compound & symmetry & system & theory & remark & result \\
\hline
Y$_2$CuAl$_3$ & P3m1 & (11$\bar{2}$0) facet, film 4.4 angstroms in thickness & r2SCAN+D3(BJ)-ATM & - & density of electronic states g(E) within roughly 0.2 eV on either side of the Fermi level 0.782 states/eV per atom \\
LaRhPdGa$_2$ & I$\bar{4}$m2 & silver on the palladium site ($\mathrm{Ag_{Pd}}$), 1-in-5 replacement & MS-B86bl & - & density of electronic states g(E) within roughly 0.4 eV on either side of the Fermi level 0.626 states/eV per atom \\
CsMoO$_3$ & P2$_1$/m & - & PBEsol & - & formation energy per atom -2.06 eV per atom \\
η-AuSn$_4$ & Ccce & (001) facet, film 6.5 angstroms in thickness & optB88-vdW & - & work function Φ 4.16 eV \\
rock salt hafnium(III) nitride & Fm$\bar{3}$m & platinum on the hafnium site ($\mathrm{Pt_{Hf}}$), 1-in-16 replacement & r2SCAN & - & lattice parameter along the a axis 4.555 Å; mean dopant–neighbour distance over the 6 closest atoms 2.432 Å; change in average atomic volume 1.951 % \\
MnFeAl$_2$ & I$\bar{4}$m2 & gallium on the aluminum site ($\mathrm{Ga_{Al}}$) (site 2 of 2), 1-in-18 replacement & PBEsol+DMFT & - & largest persistent d-electron local moment in the paramagnet 2.717 μ_B; instantaneous d-shell moment (maximum over sites) 3.068 μ_B \\
SnPtS$_2$Te$_2$ & Imm2 & - & PET-OMat-S (machine-learned potential) & without LO-TO splitting & maximum zone-center phonon frequency (no LO-TO splitting) 277 cm^-1 \\
Sr$_4$Zn$_2$AlSi$_5$ & P$\bar{6}$m2 & neutral strontium self-interstitial ($\mathrm{Sr_{i}}$), 36-atom simulation cell, with respect to the elemental phases & HSE06 & doubtful: it includes the strain energy of another functional's geometry & formation energy E$_f$ 2.52 eV \\
La$_4$Cu$_2$O & I4/mmm & neutral lanthanum vacancy ($\mathrm{V_{La}}$) (next to 1 Cu and 1 O), supercell of 35 atoms & HSE06 & - & density of electronic states g(E) within roughly 0.4 eV on either side of the Fermi level 0.686 states/eV per atom \\
Ti3Ir2NiGa2Si & Amm2 & - & PBEsol & - & isotropic aggregate V$_S$ 3.130 km s⁻¹; elastic-constant Debye temperature T$_D$ 430.7 K \\
MgCdS2 & Pmc21 & (010) surface, 21.1 Å film & HISS & - & calculated minimum direct energy gap 3.730 eV \\
BaCaAs$_2$ & P$\bar{6}$m2 & - & HSE06 & - & calculated VBM–CBM gap 0.52 eV \\
YSc4N5 & I4/m & - & r2SCAN & - & volume 12.1 Å³ per atom \\
TaNb2Mo4W4 & C2/m & - & r2SCAN+rVV10 & doubtful: it includes the strain energy of another functional's geometry & formation energy per atom -0.09 eV per atom \\
La2Si2O7 & C2/m & - & SevenNet-l3i5+D3(BJ) (machine-learned potential) & - & softest optical mode frequency at q = 0 (negative if unstable) 49.08 cm^-1 \\
K3NaMo2O8 & P-3m1 & N substituting for O (3-fold site), 1 in 24 & HSE06 & - & lattice parameter along the a axis 6.091 Å; c lattice constant 7.715 Å; avg. dopant–NN distance 1.843 Å; change in average atomic volume 1.298 % \\
TiNi5Cu2 & I4/mmm & (100) surface, 7.2 Å film & v2-sregTM & - & work function Φ 4.70 eV \\
Ga$_2$Sn$_4$BiAs & I$\bar{4}$ & - & SevenNet-l3i5 (machine-learned potential) & - & formation energy per atom 0.07 eV per atom \\
Bi$_2$Ti$_2$O$_7$ (bismuth pyrotitanate) & C2/m & (110) facet, film 5.6 angstroms in thickness & r2SCAN+D3(BJ) & - & valence band maximum below the vacuum level 6.92 eV \\
Ta$_4$WMo$_5$ & P4/mmm & (110) facet, film 9.0 angstroms in thickness & WC & doubtful: it includes the strain energy of another functional's geometry & surface energy γ 3.03 J m-2 \\
YNbAsO & P4/nmm & neutral niobium vacancy ($\mathrm{V_{Nb}}$), 32-atom simulation cell, with respect to the elemental phases & HSE06 & doubtful: it includes the strain energy of another functional's geometry & formation energy E$_f$ 1.24 eV \\
Sb4STe5 & - & sheet & HSE06 & - & calculated largest energy gap near the Fermi level 0.872 eV; calculated E$_{gap}$ (HOMO-LUMO) 0.872 eV \\
Ge2Sb4STe7 & Cm & neutral Sb-on-Ge antisite (6-fold site), 42-atom cell, from the pure elements & MS-PBEl & doubtful: it includes the strain energy of another functional's geometry & formation energy E$_f$ 0.18 eV \\
MgCd$_2$ZnO$_4$ & P3m1 & - & HSE06 & - & calculated largest energy gap near the Fermi level 1.117 eV; calculated E$_{gap}$ (HOMO-LUMO) 1.117 eV \\
Ba$_2$SrFe$_2$PbO$_9$ & P$\bar{3}$m1 & - & TM & doubtful: it includes the strain energy of another functional's geometry & alloy formation enthalpy from the P$\bar{3}$m1 parent compounds Ba$_3$Fe$_2$PbO$_9$ and Sr$_3$Fe$_2$PbO$_9$ -2.461 meV atom⁻¹ \\
Rb$_2$ReFCl$_5$ & I4mm & neutral rhenium vacancy ($\mathrm{V_{Re}}$), supercell of 36 atoms & r2SCAN+rVV10 & - & total magnetization of the cell 5 μ_B; maximum local spin moment 1.136 μ_B \\
Ca$_3$Mg$_2$Al & P4/mmm & - & PET-MAD-S 1.6 (machine-learned potential) & - & Hill-averaged shear modulus G$_H$ 17.60 GPa; Young's modulus (Voigt–Reuss–Hill average) 43.81 GPa; second-order elastic constant C$_{11}$ 39.58 GPa; second-order elastic constant C$_{12}$ 20.55 GPa; second-order elastic constant C$_{13}$ 25.14 GPa; second-order elastic constant C$_{33}$ 36.52 GPa \\
AlP$_3$ & - & (10$\bar{1}$1)-cut slab, approximately 10 Å thick, with Ga on the outermost Al sites & LDA & - & density of electronic states g(E) within roughly 0.2 eV on either side of the Fermi level 0.088 states/eV per atom \\
GeS (germanium(II) sulfide) & R3m & oxygen on the sulfur site ($\mathrm{O_{S}}$), 1-in-16 replacement & LDA & - & ΔE$_{sub}$ -0.95 eV \\
Pb$_2$O$_3$ (dilead trioxide) & Pnma & - & HSE06 & - & calculated VBM–CBM gap 1.17 eV \\
Li$_2$CaGe & Fm$\bar{3}$m & - & r2SCAN & - & formation energy per atom -0.49 eV per atom \\
Ca$_2$Mg$_3$Au$_2$Ga & Cm & (010) facet, film 10.9 angstroms in thickness & SevenNet-0 (machine-learned potential) & - & surface energy γ 0.61 J m-2 \\